DFT results

PBE+D3(BJ) predicts that cubic GaSb has an empirical Vickers hardness estimate of 4.590 GPa, a longitudinal sound velocity v_l (polycrystalline) of 4.071 km/s, a polycrystalline transverse sound velocity of 2.346 km/s and a Debye temperature derived from elastic moduli of 253.1 K. Measurements on it find a Knoop hardness of 4.48 GPa (sphalerite, varies by 0.27 GPa with indenter orientation), a longitudinal speed of sound of 4.26 km/s (298 K), a transverse speed of sound of 2.52 km/s and a Debye temperature of 266 K (zincblende, 300 K).